Calculated properties

hexagonal Co(0001) on an ErMg(110) substrate by r2SCAN+rVV10 => work of separation 3.32 J/m², shortest distance across 2.51 Å, contact potential 1.24 eV
hexagonal CdSe(10-10) on a Na3P(0001) substrate by r2SCAN+rVV10 => work of separation 0.86 J/m², shortest distance across 2.52 Å, interface dipole 2.38 eV
Tm2O2S(0001) on a SnO2(100) substrate by r2SCAN+rVV10 => work of separation 1.77 J/m², shortest distance across 2.05 Å, interface dipole -2.14 eV
Fd-3m ZnGa2O4(111) on P63/mmc MgMoN2(0001) by r2SCAN+rVV10 => work of separation 4.70 J/m², shortest distance across 2.02 Å, interface dipole -1.00 eV
Pt(100) on a Nb2Se9(001) substrate by r2SCAN+rVV10 (remark: this method failed a lab check: work of separation) => work of separation 2.60 J/m²
Fd-3m YPt2(100) on Fm-3m CaO(100) by r2SCAN+rVV10 (remark: this method failed a lab check: work of separation) => work of separation 1.11 J/m²
Tl(0001) on HfO2(111) (baddeleyite structure) by r2SCAN+rVV10 (remark: this method failed a lab check: a work of adhesion's change between two substrates) => work of separation 0.47 J/m², work of adhesion (at most twice the metal's surface energy) 0.47 J/m², contact angle 90 degrees
MgPSe3(0001) on a SrCuAs(10-12) substrate by r2SCAN+rVV10 => work of separation 0.57 J/m², shortest distance across 2.46 Å, interface dipole 0.93 eV
SnSe(010) [Cmcm] on a cubic CdS(100) substrate by r2SCAN+rVV10 => work of separation 0.50 J/m², shortest distance across 2.85 Å, interface dipole -0.50 eV
Fdd2 Ba3P4(010) on Cmcm CaPtO3(010) by r2SCAN+rVV10 => work of separation 2.70 J/m², shortest distance across 1.70 Å, interface dipole -4.45 eV
KErTe2(10-11) on a BaMg2P2(10-11) substrate by r2SCAN+rVV10 => work of separation 0.43 J/m², shortest distance across 2.88 Å, interface dipole -0.64 eV
R-3m PtCoO2(0001) on R3m InGaZnO4(11-20) by r2SCAN+rVV10 (remark: this method failed a lab check: work of separation) => work of separation 3.08 J/m²